Compound & Symmetry & Functional & ΔH_mix relative to Bi₂O₂S (Pnnm) and Bi₂O₂Te (Pnnm) [meV atom⁻¹] \\
\hline
Bi₈O₈TeS₃ & C2/m & PBEsol & 12.65 \\